Simulation summary

We ran rVV10 on rhombohedral Ba2AsPS6 (R3, #146) (in the Ca2AsPS6 lattice) and found that its softest optical mode frequency at q = 0 (negative if unstable) is -79.68 cm^-1. When Co2Sn3Pb (Fmm2) is calculated with r2SCAN, the softest optical mode frequency at q = 0 (negative if unstable) is 87.75 cm^-1. We ran MACE-MPA-0 (machine-learned potential) on tetragonal NaCuHgSnS4 (I-4, #82) and found that its softest optical mode frequency at q = 0 (negative if unstable) is 44.31 cm^-1. When orthorhombic Pb2Mg2S3Se (Pmm2, #25) is calculated with r2SCAN, the softest optical mode frequency at q = 0 (negative if unstable) is -57.97 cm^-1. When tetragonal Sr4CdS5 (I4/mmm, #139) is calculated with PBEsol, the softest optical mode frequency at q = 0 (negative if unstable) is -81.09 cm^-1, the mean high-frequency relative permittivity is 5.748, the mean long-wavelength refractive index is 2.397 and the birefringence n∥ − n⊥ relative to the optic axis is -0.038. When La2AgMg (Amm2) (on the lattice of Sr2AgMg) is calculated with HSE06, the softest optical mode frequency at q = 0 (negative if unstable) is 42.19 cm^-1. When orthorhombic V5Pd (Cmmm, #65) (ε = -2.25% along [001], all other strain components zero) is calculated with r2SCAN, the softest optical mode frequency at q = 0 (negative if unstable) is 143.7 cm^-1. We ran PBEsol on monoclinic Gd2Si2O7 (gadolinium pyrosilicate) (C2/m, #12) (+1.5% equibiaxial strain in (100)) and found that its softest optical mode frequency at q = 0 (negative if unstable) is 77.92 cm^-1.